| Formula | Case | Functional | Remark | Lower limit of log10 of the uptake rate on Mo(110) over that on H-terminated cristobalite (250 °C) | Lower limit of log10 of the uptake rate on Mo(110) over that on H-terminated cristobalite (400 °C) | Lower limit of log10 of the uptake rate on Mo(110) over that on H-terminated cristobalite (550 °C) | Upper limit of log10 of the uptake rate on Mo(110) over that on H-terminated cristobalite (250 °C) | Upper limit of log10 of the uptake rate on Mo(110) over that on H-terminated cristobalite (400 °C) | Upper limit of log10 of the uptake rate on Mo(110) over that on H-terminated cristobalite (550 °C) |
|---|---|---|---|---|---|---|---|---|---|
| bare Mo(110) versus α-cristobalite SiO2(101) with 4.9 Si-H per nm² | initial uptake of MoCl5 with no inhibitor, precursor gas at 10 Pa | transition-state theory on optB88-vdW//r2SCAN+rVV10 (no better than guessing on published processes) | r2SCAN+rVV10 missed its lab check on sticking probabilities; first steps on ideal surfaces, not a film's selectivity; the limits are for a further step that takes 1 s or no time; this approach missed its lab check on selectivity; uptake on Mo(110) may be too high | 8.5 | 7.6 | 7 | 13.1 | 11.3 | 10.0 |